Simulation summary

Formula  Space group  Case  Functional  WF [eV]
Pt4Rh3Ru2  C2/m  (100) slab, 10.9 Å thick film  optB88-vdW  5.0
CoNi  R-3m  (10-11) slab, 8.5 Å thick film  r²SCAN  4.7
Ga2In2Mg7  C2/m  (100) slab, 3.4 Å thick film  WC  3.1
TiIrCoAl  P4mm  (110) surface, 10.6 Å film  SG4  4.5